First-principles data

Crystal, Space group, Method, Remark, Net moment [μB/atom]
TmZrGa4, I-4m2, r2SCAN, 4f moments left out, 0.00
triclinic HgMg₂₃N₁₆, #1, r2SCANh, -, 0.00
orthorhombic CuGaGeNi, #26, r2SCAN, -, 0.00
orthorhombic IrSiTe, #61, r2SCAN+rVV10, -, 0.00
orthorhombic CrGdS₂₄Sc₂₂Te₁₂, #25, r2SCAN+rVV10, the magnetic order is undecided, 0.07
orthorhombic O₄SiTeY₂, #57, r2SCAN, -, 0.00
triclinic O₂₈ReS₄Sb₅, #1, r2SCAN+rVV10, -, 0.00
hexagonal In₃P₄Sc, #186, r2SCAN+rVV10, -, 0.00
rhombohedral Fe₂(SO₄)₃ (iron(III) sulfate), #148, r2SCAN, -, 0.00
cubic CoS (cobalt(II) sulfide), #216, PBEsol, -, 0.00
2H-MoTe2, P63/mmc, r2SCAN+rVV10, -, 0.00
orthorhombic MgO₅Te₂, #60, r2SCAN+rVV10, -, 0.00
tetragonal Ir₅NaSi₂Zr, #123, r2SCAN, -, 0.00
cubic AsCo₃, #225, r2SCAN, -, 1.14
Al2O3, P21/c, r2SCAN, -, 0.00
NbCu4In5, P4/mmm, r2SCAN, -, 0.00